Calculated properties

| compound | symmetry | system | functional | remark | result |
|---|---|---|---|---|---|
| otherwise H-passivated Si(001)-(2×1) surface | - | band of the bend of SiH bonded to Cl and two Si (the higher in wavenumber of 2 such; one mode per cell) at the reacting site before the step Cl* + H* → HCl(g) (with both atoms from the first of two neighbouring top atoms that aren't dimerised (SiH-Cl and GeH-H); each site atom also has an outer H), in-plane cell area of 2.4 nm² | rev-vdW-DF2 | not checked against measurements | IR intensity per cell with the field normal to the surface 14 km/mol |
| Ru(0001), with a full layer of H in fcc hollows | - | reaction MoO2Cl2 → MoOCl2* + O*, 1.01 nm² cell, gas at 10 Pa | transition-state theory on optB88-vdW//r2SCAN+rVV10 | r2SCAN+rVV10 missed its lab check on sticking probabilities; another reaction may be faster; the product can fall back, so it assumes a further step that takes 1 s | log10(net TOF / s⁻¹) at 150 °C, without competing reactions -18.9; log10(net TOF / s⁻¹) at 250 °C, without competing reactions -17.8; log10(net TOF / s⁻¹) at 350 °C, without competing reactions -17.0; log10(net TOF / s⁻¹) at 450 °C, without competing reactions -16.4 |
| surface reaction AlH$_2$Cl* → AlH$_2$* + Cl* on the Al-terminated γ-TiAl(110) surface | - | - | harmonic transition-state theory on optB88-vdW//rev-vdW-DF2 | the same calculation in rev-vdW-DF2 missed its lab check on barriers; a bond is so stretched that an adsorbate may be little more than its pieces | log10(k$_f$/s⁻¹) at 200 °C 7.4; log10(k$_f$/s⁻¹) at 300 °C 8.3; log10(k$_f$/s⁻¹) at 400 °C 9.0 |
| aqueous cleavage of the Si-O bond of Si(CH3)3-OSi(OH)3 (a cluster model of a silylated oxide or low-k film) by HCl | - | direct reaction with 1 M pre-associated etchant without forming an adduct, 3 extra explicit solvent waters | LC-ωPBE-D3(BJ)/SMD//B3LYP-D4 | this method missed its lab check | ΔG$_{RC}$ relative to isolated reactants (T = 25 °C) 12.1 kJ mol⁻¹; transition-state free energy relative to infinitely separated reactants at 25 °C (Si–Cl bond forms as Si–O bond breaks, with H transfer) 104.3 kJ mol⁻¹; relative Gibbs energy of the post-reaction complex (25 °C, separated reactants as zero) 45.9 kJ mol⁻¹ |
| dissociation of adsorbed Al(CH$_3$)$_3$Br into adsorbed Al(CH$_3$)$_2$Br and CH$_3$ on the Al-terminated Al$_3$Ta(110) surface | - | - | rev-vdW-DF2 | - | length of the breaking Al-C bond in the transition state 3.40 Å; TS imaginary mode frequency with a frozen slab (absolute value) 42 cm^-1; net Bader charge of the adsorbate at the transition state -0.80 e; ZPE correction to the forward barrier 0.00 eV |
| SiMe3(NMe2) adsorbed on bare C54-TiSi2(001) | - | coverage 0.64 per nm², intact | r2SCAN+rVV10 | the thin slab distorts; the surface is metastable, as it has a lower form; a bond of the surface opens | shortest bond from adsorbate N to surface Ti 2.40 Å; largest change in Si–N bond distance upon adsorption 0.095 Å; largest change in C–N bond distance upon adsorption 0.042 Å |
| HfO$_2$ in the tetragonal P42/nmc structure with Ba replacing 3.12% of the cations, charge-balanced by vacancies on 1.56% of the O sites | - | coherent with the (001) plane of the polar phase at -2% biaxial strain, in its own most stable orientation, one SQS supercell (Hf$_{31}$BaO$_{63}$) | r2SCAN+rVV10 | the tetragonal cell is distorted, and is tetragonal only on average | density 10.595 g/cc; effective phonon frequency of the polar modes 255 cm^-1 |
| SiCl$_2$SiCl$_3$(ads) → SiCl$_3$(ads) + SiCl$_2$(ads) on ZrSi$_2$(021) (Si termination, axis order c < a < b) | - | - | rev-vdW-DF2 | this method missed its lab check | intrinsic activation energy of the surface step, from the adsorbed reactant 0.74 eV |
| gas-phase oxidative addition Rh(C2H4)(acac) + NH3 → RhH(C2H4)(acac)(NH2) | - | acac: acetylacetonate | ωB97M-V//ωB97X-D3(BJ) | - | Eckart tunnelling correction κ for the highest-energy TS at 100 °C 1.6; Eckart tunnelling correction κ for the highest-energy TS at 200 °C 1.3; Eckart tunnelling correction κ for the highest-energy TS at 300 °C 1.2; Eckart tunnelling correction κ for the highest-energy TS at 400 °C 1.2 |
| gas-phase dissociation GeH2Me2 → GeHMe2 + H | - | - | CCSD(T)//ωB97X-D3(BJ) | not checked against measurements | bond strength (BDE, 0 K) 3.65 eV |
| SiMe2(NMe2)2 adsorbed on amorphous SiO2 with 2.1 OSiMe3 and 2.1 OH per nm² | - | coverage 0.69 per nm², intact | RPBE-D3//r2SCAN+rVV10 | not checked against measurements; one small patch, and a learned potential made the glass; the surface is metastable, as it has a lower form | adsorbate binding energy E$_b$ (more negative = stronger binding) -0.66 eV |
| Zn_Mo in Mo(111) (site depth 5.2 Å) | - | - | rev-vdW-DF2 | this method missed its lab check on pure metals | substitution energy E$_{sub}$ (Zn on the Mo site, elemental solid reference states) 0.93 eV |
| reduced-density amorphous InGaZnO$_4$ (ρ = 4.75 g cm⁻³) | - | Zn atom (with a share of the trapped electrons; neighbours O at 1.99, 2.00 and 2.04 Å; nearest metal Zn at 2.35 Å; 2.98 Å from the defect) at an O vacancy holding one H (charge -1; as H on metal; the missing O was bonded to 1 In, 2 Ga and 1 Zn; nearest metals Ga at 1.9 Å, Ga at 2.2 Å, In at 2.3 Å, Ga at 2.9 Å and Zn at 3.0 Å) | HSE06 on r2SCAN geometries | such values missed their lab check; a learned potential made the glass; metals trap two of the electrons, and in HSE06 such forms are almost never as stable as charge +1 | ⁶⁷Zn NMR quadrupolar coupling parameter C_Q 14.4 MHz; EFG asymmetry parameter η 0.77 |
| Co-doped orthorhombic Pbcn HfO$_2$ with 6.25% of cation sites doped and charge-compensating O vacancies on 3.12% of O sites | - | no applied stress, one SQS realization with cell contents Hf$_{30}$Co$_2$O$_{62}$ | r2SCAN meta-GGA | not checked against measurements | computed energy gap (counting any defect levels) 1.92 eV |
| gas-phase dissociative electron attachment e⁻ + CoCp(CO) → Co(CO)⁻ + Cp | - | - | r2SCAN-D4//ωB97X-D3(BJ) | not checked against measurements | E$_{th}$ (thermochemical, 0 K) 2.87 eV |
| amorphous In-Ga-Zn-O (In:Ga:Zn = 1:3:6) | - | In atom (neighbours O at 2.06, 2.12, 2.14, 2.14 and 2.19 Å; nearest metal Zn at 3.13 Å; 2.67 Å from the defect) at an O vacancy (charge +2; the missing O was bonded to 2 In, 1 Ga and 1 Zn; nearest metals In at 2.0 Å, Zn at 2.2 Å, Ga at 2.3 Å, In at 2.7 Å and Zn at 3.3 Å) | r2SCAN meta-GGA | such values missed their lab check, which had only other elements; a learned potential made the glass; includes a lasting rearrangement of the glass; the sign means little, as η is near 1 | C_Q(¹¹⁵In) -246 MHz; EFG asymmetry parameter η 0.93 |
| freestanding MoS$_2$ monolayer with adsorbed HCHO | - | adsorbed as the whole molecule, 0.72 per square nanometre | r2SCAN+rVV10 | - | Bader charge on the adsorbate (net, positive for electron loss) -0.02 e; vacuum level shift ΔE$_{vac}$ due to adsorption -0.04 eV |
| the gas-phase dissociative ionization e⁻ + GaMe2Cl → GaMeCl + CH3⁺ + 2 e⁻ | - | - | B2GP-PLYP-D3(BJ)//ωB97X-D3(BJ) | not checked against measurements | E$_{th}$ (thermochemical, 0 K) 12.93 eV |
| S on Sn's site in free-standing monolayer SnS (puckered) | - | - | r2SCAN+rVV10 | - | charge state with the lowest formation energy at midgap E$_F$ -2 e |
| gas-phase dissociation ZnCpEt⁻ (rearranged) → ZnEt⁻ + Cp | - | - | ωB97M-V//ωB97X-D3(BJ) | not checked against measurements; the ion is at best metastable | E$_{diss}$ at 0 K 2.07 eV |
| oxygen-doped P6₃mc GaN with 2.08% substitution on the nitrogen sublattice (9.2×10²⁰ dopant atoms/cm³) | - | periodically doped with neutral impurities, r2SCAN cell parameters from before doping, excluding SOC | TASK on r2SCAN geometries | not checked against measurements | Ω$_{cell}$ × rms electron–dopant matrix element M$_{kk}$′ for k and k′ 0.61 Å⁻¹ apart at 1.21 eV from the band edge 110 eV Å³ |
| Pd$_2$Si | P$\bar{6}$2m, hexagonal | freestanding 0.19 nm (0001) film, 1 atomic layer, both faces Pd/Si-terminated and cut 1.75 Å above the next Pd/Si layer, 300 K, current along [1-100] | r2SCAN meta-GGA | not checked against measurements | ballistic conductance per unit width G/W 2.95 G₀/nm; specific ballistic conductance G$_b$/A 1.18 ×10¹⁵ S/m²; (G$_{bal}$/A)/(G$_{bal}$/A)_bulk 3.35; electrical conductivity normalized to the bulk value for the same constant relaxation time 3.75 |
| CH$_3$Cl* dissociation to CH$_3$* + Cl* at the (211) surface of rhodium | - | - | r2SCAN+rVV10//rev-vdW-DF2 | the same calculation in rev-vdW-DF2 missed its lab check; the slab's lower magnetic state isn't used | intrinsic activation energy of the surface step, from the adsorbed reactant 0.56 eV; E$_a$,app (from the gas-phase reactant) -0.49 eV |
| Ge | - | substitutional Ti, neutral, defect concentration 1 × 10²⁰ cm⁻³ | PBEsol (partly with r2SCAN force constants) + T-matrix and Boltzmann transport | the same calculation in r2SCAN missed its lab check; from a small supercell, whose images affect the defect strongly; the host's gap nearly or wholly closes in this functional | ⟨τ$_{ph}$-def⁻¹⟩ at 0.5 THz (mass difference only) 0.0016 ns⁻¹; ⟨τ$_{ph}$-def⁻¹⟩ at 1 THz (mass difference only) 0.029 ns⁻¹; ⟨τ$_{ph}$-def⁻¹⟩ at 1.5 THz (mass difference only) 0.23 ns⁻¹; ⟨τ$_{ph}$-def⁻¹⟩ at 2 THz (mass difference only) 1.7 ns⁻¹; ⟨τ$_{ph}$-def⁻¹⟩ at 3 THz (mass difference only) 5.4 ns⁻¹; ⟨τ$_{ph}$-def⁻¹⟩ at 4 THz (mass difference only) 1.1 ns⁻¹ |
| gaseous SiH(NMe2)3 | - | name: tris(dimethylamino)silane (3DMAS) | binary-encounter-Bethe (BEB) theory on Hartree-Fock orbitals with an ωB97M-V threshold | not checked against measurements | Maxwell-averaged electron ionisation rate coefficient ⟨σv⟩ at T$_e$ = 2 eV 7.8e-16 m³/s; Maxwell-averaged electron ionisation rate coefficient ⟨σv⟩ at T$_e$ = 3 eV 5.3e-15 m³/s; Maxwell-averaged electron ionisation rate coefficient ⟨σv⟩ at T$_e$ = 5 eV 3.3e-14 m³/s; Maxwell-averaged electron ionisation rate coefficient ⟨σv⟩ at T$_e$ = 10 eV 1.7e-13 m³/s |
| the reaction NH3* + F* → NH2* + HF* on Al/Ni-terminated NiAl(110) | - | - | harmonic transition-state theory on rev-vdW-DF2 | this method missed its lab check on barriers | log₁₀(k$_1$/s⁻¹), forward step, per site with θ = 1 for each adsorbed reactant, T = 200 °C -1.6; log₁₀(k$_1$/s⁻¹), forward step, per site with θ = 1 for each adsorbed reactant, T = 300 °C 0.6; log₁₀(k$_1$/s⁻¹), forward step, per site with θ = 1 for each adsorbed reactant, T = 400 °C 2.1; base-10 logarithm of the per-site reverse rate constant in s⁻¹ at 300 °C and unit coverages 10.5 |
| C$_2$H$_4$/Ir(111) adsorption system | - | - | RPBE//rev-vdW-DF2 | the same calculation in rev-vdW-DF2 missed its lab check on binding energies | adsorption Gibbs free energy ΔG$_{ads}$(T, p) at T = 200 °C and p = 10 Pa, harmonic approximation 0.64 eV; adsorption Gibbs free energy ΔG$_{ads}$(T, p) at T = 300 °C and p = 10 Pa, harmonic approximation 0.89 eV; adsorption Gibbs free energy ΔG$_{ads}$(T, p) at T = 400 °C and p = 10 Pa, harmonic approximation 1.14 eV |
| gas-phase dissociation SiF3(OiPr) → SiF3 + OiPr | - | - | CCSD(T)//ωB97X-D3(BJ) | not checked against measurements | bond strength (BDE, 0 K) 5.58 eV |
| an isolated pair of neutral Sr and Hg atoms | - | lowest electronic state found, classical scattering by the repulsive part of the potential, by centre-of-mass energy | scalar-relativistic LDA | not checked against measurements | momentum-transfer cross section at 100 eV 5.38 Å²; momentum-transfer cross section at 300 eV 3.44 Å²; momentum-transfer cross section at 1000 eV 1.98 Å²; momentum-transfer cross section at 3000 eV 1.09 Å² |
| vacancy-compensated Sr-doped Pca2₁ HfO$_2$, Sr on 3.12% of cation sites and vacancies on 1.56% of O sites | - | (111) thin film, in-plane biaxial strain +1%, one Hf$_{31}$SrO$_{63}$ quasirandom supercell, homogeneous ferroelectric switching with the path passing through the tetragonal polymorph | DFT-LDA | the same calculation in r2SCAN+rVV10 missed its lab check; the tetragonal structure is distorted; real films switch at far lower fields | homogeneous-switching coercive field from the path's steepest slope, forward 15.4 MV/cm; theoretical intrinsic coercivity from the steepest slope of the polarization-reversal path, backward 8.9 MV/cm |
| aqueous Si-O scission with NH$_3$ as the etching species (Si(OH)$_2$F-OSi(OH)$_3$ cluster for SiO$_2$) | - | 1 M etchant, 3 more waters treated explicitly, associative channel | r2SCAN-D4/SMD//B3LYP-D4 | this method missed its lab check; the change with temperature is unreliable | log10 k (Eyring, per bond, k in s⁻¹, 80 °C, 1 M etchant) -0.6 |
| single gas-phase pair of neutral Mn and Cd atoms | - | ΔE = E$_{pair}$ − ΣE_atom, lowest electronic state identified | scalar-relativistic MP2 | not checked against measurements | energy relative to the separated atoms at R = 2.4 Å 0.782 eV; energy relative to the separated atoms at R = 2.6 Å 0.324 eV; energy relative to the separated atoms at R = 2.8 Å 0.104 eV; energy relative to the separated atoms at R = 3 Å 0.011 eV |